MVS run on intermetallic TaRh2 [Cmmm], (010)-oriented surface, 11.9 Å film finished: work function Φ = 4.73 eV
PBEsol run on Sn2GeSi9 [Pmm2], neutral vacant germanium site, 48-atom cell finished: computed E_LUMO − E_HOMO = 0.000 eV